Calculated properties

* diamond cubic Si (space group #227), C interstitial, neutral: HSE06 (remark: rough, as its electronic state depends on the k-points) distance from C to Si (the nearest Si) 1.73 Å, distance from C to Si (the 2nd to 3rd nearest Si) 1.81 Å
* beta-Si$_3$N$_4$ (space group #176), C incorporated on the N sublattice, 2c (on the threefold axis) N site, neutral, 1 unpaired electron: HSE06 distance from C to Si (the 3 nearest Si) 1.81 Å, stretching force constant between C and Si (the 3 nearest Si) 17.1 eV/Å²